Calculated properties

Task: estimate the DFT-r2SCAN result for fcc Cu(111) with a p(1×1) H overlayer at 1 ML coverage (1×1 surface unit cell) (remark: the layer's order was imposed).
Answer: mean Cu-H bond length at the interface with the substrate, added-atom bonds only 1.68 Å